Task: estimate the DFT-PBEsol result for the scandium indium nitride Sc₃InN₄ (I4/mmm) (biaxially strained by +2% in the (001) plane, cell otherwise fixed).
Answer: average in-plane stress (tensile positive) 8.556 GPa